DFT results

Fd-3m Ge_(1−x)B_x with x = 1.56% (6.8×10²⁰ substitutional B atoms per cm³), periodically repeated neutral dopants, lattice constants fixed at the undoped r2SCAN values, no SOC, L-point conduction band edge
functional: TASK on r²SCAN geometries
remark: not checked against measurements
Fermi level below the valence band edge (undoped host with as many holes in jellium): 0.360 eV

O-covered Mo(110) (0.50 ML, threefold sites, 2×1), C atom (bonded to N and 2 C; one of 2 alike) of intact adsorbed benzotriazole, surface coverage 0.89 nm⁻²
functional: r²SCAN ΔSCF on r²SCAN+rVV10 geometries
remark: its lab check passed, but had no case like this
core-level C 1s binding energy (from the Fermi level, calibrated to one measured line): 285.64 eV

the gas-phase reaction SiMe2(NMe2)2 → SiMe(NMe2)2 + Me
functional: ωB97M(2)//PBE0-D3(BJ)
bond dissociation enthalpy at 298 K: 390.3 kJ/mol

amorphous InGaZnO₄, O atom (bonded to 2 In and 1 Ga at 1.85 to 2.14 Å) (the higher in coupling of 2 such), melt-quench model no. 4, without defects
functional: HSE06 on r²SCAN geometries
remark: such values missed their lab check; a learned potential made the glass
quadrupole coupling C_Q of ¹⁷O: 5.67 MHz

α-cristobalite SiO₂(101) terminated by 4.9 non-geminal single silanol groups per nm², reaction O-Ru(C5H5)* + H2O + H2O → O-Ru(OH)* + CpH + H2O (co-reactant's ligand exchange; following O-H* + RuCp2 → O-Ru(C5H5)* + CpH; the grafted Ru is bonded to one O and one OH of the surface), surface cell area 1.63 nm²
functional: r²SCAN+rVV10
remark: not checked against measurements
co-adsorption energy of both molecules before reaction (negative if bound): -1.75 eV
reaction energy (from the separated reactants to the separated products): 2.61 eV
reaction energy (from the separated reactants to the separated products, at the best site found): 2.20 eV

gaseous HfMeF3, name: trifluoro(methyl)hafnium
functional: ωB97M-V//ωB97X-D3(BJ)
Hf 5d share of the extra electron's orbital in the relaxed anion: 48 %
Hf 6s share of the extra electron's orbital in the relaxed anion: 34 %
share of the extra electron's orbital in the relaxed anion that lies outside the free atoms' occupied shells: 11 %
root-mean-square radius of the extra electron's orbital in the relaxed anion: 2.0 Å

hydrogenated amorphous silicon nitride (SiN:H) with 20% H (modelled as Si44N62H26), reaction Si-N + H2O → Si-OH + H-N of one molecule with one Si-N bond, at one 1.74 Å bond picked for a low transition state, with the attacked Si bonded to 4 N, and the leaving N to 1 H and 2 Si at angles of 115° and 124° to the bond, at the transition state
functional: r²SCAN+rVV10
remark: the glass is a bond-switching model; the attacked bond doesn't fully break
imaginary wavenumber with the rest of the glass held still: 502 cm-1
distance from the attacked Si to the leaving N: 1.88 Å
distance from the attacked Si to the molecule's O: 1.86 Å
distance from the molecule's O to the transferred H: 1.07 Å
distance from the leaving N to the transferred H: 1.49 Å

tetragonal PbTiO₃(001) film (space group P4mm) between two short-circuited SrO-terminated SrVO₃(001) electrodes, 17 cation-containing layers, TiO₂ facing the electrodes, cubic SrVO₃ perovskite strained into registry with the film, atomically abrupt, monodomain
functional: r²SCAN+rVV10
remark: this method missed its lab check; sensitive to spin; carriers spilled into the film in r2SCAN+rVV10, so barriers and fields reflect a pinned band edge, not the interface; includes any change in the interface's bonding
change in the electron barrier on polarization switching (pointing away from the electrode minus toward it): 1.37 eV
change in the electron barrier on polarization switching (pointing away from the electrode minus toward it, scaled to a thick film): 1.99 eV
effective screening length: 0.096 Å